Computed values

formula  space group  case  functional  remark  result
orthorhombic TiSi  No. 62  beryllium diffusing by the vacancy mechanism, on the Si site, paired with a V_Si, axes b < c < a, rich limits from the pure elements or spontaneous vacancy formation, competing phases ignored  optB86b-vdW on r2SCAN geometries  the same calculation in r2SCAN missed its lab check; diffusion in real samples may be far faster  Ea for diffusion, equilibrium cv, Ti-rich 3.94 eV; Ea for diffusion, equilibrium cv, Si-rich 5.48 eV
orthorhombic Ni2Si  No. 62  calcium diffusing by the vacancy mechanism, substitutional on the Ni site, paired with a Ni vacancy, b < a < c setting, chemical potentials limited by the elemental phases or spontaneous vacancy formation, competing compounds neglected  DFT-r2SCAN  this method missed its lab check; an upper bound; diffusion in real samples may be far faster  Ea for diffusion, equilibrium cv, Ni-rich 2.37 eV; Ea for diffusion, equilibrium cv, Si-rich 1.58 eV
trigonal Al3Ni2  No. 164  indium diffusing by the vacancy mechanism, solute In substituted for Ni plus an Ni vacancy as the starting pair, whose minimum-energy configuration has In on the Al site, rich conditions bounded by the pure elements or by vacancies forming spontaneously, ignoring competing phases  RPBE on r2SCAN geometries  the same calculation in r2SCAN missed its lab check; an upper bound; diffusion in real samples may be far faster  Ea for diffusion, equilibrium cv, Ni-rich 3.33 eV; Ea for diffusion, equilibrium cv, Al-rich 1.85 eV
cubic AlNi  No. 221  bismuth diffusing by the vacancy mechanism, solute Bi substituted for Ni plus an Ni vacancy as the starting pair, whose minimum-energy configuration has Bi on the Al site, rich conditions bounded by the pure elements or by vacancies forming spontaneously, ignoring competing phases  PBEsol on r2SCAN geometries  the same calculation in r2SCAN missed its lab check; may not be converged with the cell's size; an upper bound; diffusion in real samples may be far faster  Ea for diffusion, equilibrium cv, Ni-rich 2.86 eV; Ea for diffusion, equilibrium cv, Al-rich 1.74 eV
tetragonal AlTiN2  No. 141  cadmium diffusing by the vacancy mechanism, ordered compound, not a random alloy, X_N–V_N pair (X = migrating atom)  optB86b-vdW on r2SCAN geometries  the same calculation in r2SCAN missed its lab check; diffusion in real samples may be far faster  Q with thermal equilibrium vacancies (relative to N2) 6.23 eV
tetragonal Nb4N3  No. 139  vanadium diffusing by the vacancy mechanism, Nb-substitutional, in a pair with V_Nb, rich limits at Δμi = 0 or zero vacancy formation energy, whichever is reached first, without other compounds  optB86b-vdW on r2SCAN geometries  the same calculation in r2SCAN missed its lab check; diffusion in real samples may be far faster  Ea for diffusion, equilibrium cv, Nb-rich 5.17 eV; Ea for diffusion, equilibrium cv, N-rich 3.16 eV
hexagonal Re  No. 194  indium diffusing by the vacancy mechanism, substitutional on the Re site, paired with V_Re  PBEsol on r2SCAN geometries  the same calculation in r2SCAN missed its lab check on differences between solutes  diffusion activation energy at the equilibrium vacancy concentration 4.95 eV; activation energy for diffusion with a frozen-in vacancy concentration 1.46 eV
cubic AlMo3  No. 223  platinum diffusing by the vacancy mechanism, Mo-substitutional, in a pair with V_Mo, rich limits at Δμi = 0 or zero vacancy formation energy, whichever is reached first, without other compounds  PBEsol on r2SCAN geometries  the same calculation in r2SCAN missed its lab check; an upper bound; diffusion in real samples may be far faster  Ea for diffusion, equilibrium cv, Mo-rich 5.80 eV; Ea for diffusion, equilibrium cv, Al-rich 5.48 eV